DFT results

crystal & space group & system & functional & result \\
\hline
HfN$_{2}$Nb & P$\bar{3}$m1 & superlattice with 2/2 periodicity & rVV10 & near-Fermi-level density of states (DOS, window half-width ≈ 0.4 eV) 0.278 states/eV per atom \\
ordered Zr$_{0.5}$Ti$_{0.5}$V$_{5}$ & C2/m & - & DFT-HSE06 & near-Fermi-level density of states (DOS, window half-width ≈ 0.4 eV) 1.190 states/eV per atom \\
TaW$_{4}$ & P$\bar{1}$ & - & DFT-HSE06 & near-Fermi-level density of states (DOS, window half-width ≈ 0.4 eV) 0.309 states/eV per atom \\
GaHfIr$_{2}$ & Fmmm & - & SCAN & near-Fermi-level density of states (DOS, window half-width ≈ 0.4 eV) 0.213 states/eV per atom \\
NiSe & P42/mmc & - & DFT-r2SCAN & near-Fermi-level density of states (DOS, window half-width ≈ 0.4 eV) 0.692 states/eV per atom; highest Γ-point phonon frequency of the simulation cell 313.3 cm-1 \\
B$_{4}$YZr & P6/mmm & superlattice with 2/2 periodicity & r2SCAN+rVV10 & near-Fermi-level density of states (DOS, window half-width ≈ 0.4 eV) 0.212 states/eV per atom \\
IrNbNi$_{2}$Ta$_{2}$ & I4mm & - & DFT-r2SCAN & near-Fermi-level density of states (DOS, window half-width ≈ 0.4 eV) 0.886 states/eV per atom; highest Γ-point phonon frequency of the simulation cell 239.6 cm-1; Nb$_{3}$IrNi$_{2}$–Ta$_{3}$IrNi$_{2}$ mixing energy (P4/mmm endmembers as reference) -1.770 meV/atom \\
LuScIn4S8 & C2/m & - & r2SCAN+SOC & near-Fermi-level density of states (DOS, window half-width ≈ 0.4 eV) 0.380 states/eV per atom \\
AlCu$_{3}$ & P4/mmm & - & WC & near-Fermi-level density of states (DOS, window half-width ≈ 0.4 eV) 0.290 states/eV per atom \\
NiPtSi & P4/nmm & - & DFT-HSE06 & near-Fermi-level density of states (DOS, window half-width ≈ 0.4 eV) 0.089 states/eV per atom \\
Bi$_{7}$Hg$_{4}$Sb & P3m1 & - & mBEEF & near-Fermi-level density of states (DOS, window half-width ≈ 0.4 eV) 0.327 states/eV per atom; HgSb$_{2}$–HgBi$_{2}$ mixing energy (P$\bar{3}$m1 endmembers as reference) 0.710 meV/atom \\
BaGeP$_{2}$Se$_{8}$ & C2/m & - & AM05 & near-Fermi-level density of states (DOS, window half-width ≈ 0.4 eV) 0.307 states/eV per atom \\
InLaNSc$_{2}$ & P4/mmm & - & TM & near-Fermi-level density of states (DOS, window half-width ≈ 0.4 eV) 0.600 states/eV per atom \\
ordered NbS$_{0.75}$Se$_{1.25}$ & P3m1 & - & rVV10 & near-Fermi-level density of states (DOS, window half-width ≈ 0.4 eV) 0.747 states/eV per atom \\
Cs2ZnCl3F2 & Amm2 & - & optB88-vdW & near-Fermi-level density of states (DOS, window half-width ≈ 0.4 eV) 1.150 states/eV per atom; highest Γ-point phonon frequency of the simulation cell 384.9 cm-1 \\
Mg2PtGaO6 & R3 & - & DFT-HSE06 & near-Fermi-level density of states (DOS, window half-width ≈ 0.4 eV) 0.298 states/eV per atom; Hill shear modulus 80.78 GPa; aggregate Young's modulus Y (VRH) 213.2 GPa; elastic stiffness c11 313.2 GPa; elastic stiffness c12 161.6 GPa; elastic stiffness c13 134.2 GPa \\
As$_{4}$CuRe$_{3}$V$_{4}$ & I4mm & - & DFT-PBEsol & near-Fermi-level density of states (DOS, window half-width ≈ 0.4 eV) 0.622 states/eV per atom; highest Γ-point phonon frequency of the simulation cell 350.7 cm-1 \\
Th4SiGe3Se4 & C2/m & - & HISS & near-Fermi-level density of states (DOS, window half-width ≈ 0.4 eV) 0.123 states/eV per atom \\
Al$_{2}$InMg$_{3}$Y$_{6}$ & Immm & - & DFT-PBEsol & near-Fermi-level density of states (DOS, window half-width ≈ 0.4 eV) 0.630 states/eV per atom \\
BaPtGe3 & Fmm2 & - & OFR2 & near-Fermi-level density of states (DOS, window half-width ≈ 0.4 eV) 0.332 states/eV per atom \\
Mn4Ni4BiSb3 & P-43m & - & TM & near-Fermi-level density of states (DOS, window half-width ≈ 0.4 eV) 0.272 states/eV per atom; maximum atom-resolved spin moment 3.718 μ_B \\
AgAuTa$_{3}$ & I4mm & - & DFT (LDA) & near-Fermi-level density of states (DOS, window half-width ≈ 0.4 eV) 0.609 states/eV per atom \\
GePbSe$_{8}$Sn$_{2}$ & P2/m & [100], [010] shear strain component = +3% & DFT (LDA) & near-Fermi-level density of states (DOS, window half-width ≈ 0.4 eV) 0.558 states/eV per atom \\
Ca$_{2}$HN$_{2}$ & C2/c & - & DFT-HSE06 & near-Fermi-level density of states (DOS, window half-width ≈ 0.4 eV) 0.176 states/eV per atom \\